Simulation summary

Within SCAN, SnSi3 (R3m) is found to have a calculated band gap of 0.25 eV.
Within HSE06 hybrid DFT, LaGaSe2 (Pm) is found to have a calculated band gap of 0.80 eV.